DFT results

- Mn2 O5 P1 (space group Pnma): r2SCAN+U d_NN(P–O) 1.50 Å, d_NN(Mn–O) 1.91 Å
- Pb4Ti2Ta2O13 (space group Imm2): DFT-r2SCAN d_NN(Ti–O) 1.89 Å, d_NN(Ta–O) 1.97 Å, d_NN(Pb–O) 2.27 Å
- Cl5 Cu1 Sr1 Tl2 (space group Cmc2₁): r2SCAN+rVV10 d_NN(Cu–Cl) 2.27 Å, d_NN(Sr–Cl) 2.85 Å, d_NN(Tl–Cl) 3.12 Å
- Bi1 O8 Sc2 W1 (space group Cmmm): DFT-r2SCAN d_NN(W–O) 1.92 Å, d_NN(Sc–O) 2.08 Å, d_NN(Bi–O) 2.13 Å
- C16H14N2O3 (space group P-1): r2SCAN+rVV10 d_NN(H–N) 1.01 Å, d_NN(C–H) 1.08 Å, d_NN(C–O) 1.23 Å, d_NN(C–N) 1.29 Å, closest C–C contact distance 1.38 Å
- Ac2 F1 N1 Te1 (space group I4̄m2): r2SCAN+rVV10 d_NN(Ac–F) 2.51 Å, d_NN(Ac–N) 2.51 Å, d_NN(Ac–Te) 3.66 Å
- Al2 Mg1 O4 (space group R3m): DFT-r2SCAN d_NN(Al–O) 1.81 Å, d_NN(Mg–O) 1.90 Å
- Co2 Sb1 Te3 (space group Pm): DFT-r2SCAN d_NN(Co–Te) 2.53 Å, d_NN(Co–Sb) 2.58 Å
- Na2 Pm1 S4 Sm1 (space group P2/m): DFT-r2SCAN d_NN(Sm–S) 2.81 Å, d_NN(Pm–S) 2.82 Å, d_NN(Na–S) 2.94 Å
- Mn1 Pt1 Rh2 (space group I4̄m2): DFT-r2SCAN d_NN(Mn–Rh) 2.71 Å, d_NN(Rh–Pt) 2.71 Å
- DyIrF7 (space group P21): DFT-r2SCAN d_NN(Ir–F) 1.92 Å, d_NN(Dy–F) 2.14 Å
- As4 Hf1 Ni2 Pd2 Ti2 (space group Pm): DFT-r2SCAN d_NN(Ni–As) 2.34 Å, d_NN(Pd–As) 2.49 Å, d_NN(Ti–As) 2.49 Å, d_NN(Hf–As) 2.70 Å
- Cu1 Hf1 Sc1 Zn1 (space group F4̄3m): DFT-r2SCAN d_NN(Hf–Cu) 2.83 Å, d_NN(Sc–Cu) 2.83 Å, d_NN(Sc–Zn) 2.83 Å
- Ag1 Sc1 Zn4 (space group P6/mmm): DFT-r2SCAN closest Zn–Zn contact distance 2.50 Å, d_NN(Ag–Zn) 2.89 Å, d_NN(Sc–Zn) 2.93 Å
- Au1 Pt3 Y4 (space group Pmm2): DFT-r2SCAN d_NN(Y–Pt) 2.85 Å, d_NN(Pt–Au) 2.91 Å
- Br6 Ca1 Mn1 Sn1 (space group P3̄1c): r2SCAN+U+rVV10 d_NN(Mn–Br) 2.70 Å, d_NN(Ca–Br) 2.87 Å, d_NN(Sn–Br) 2.98 Å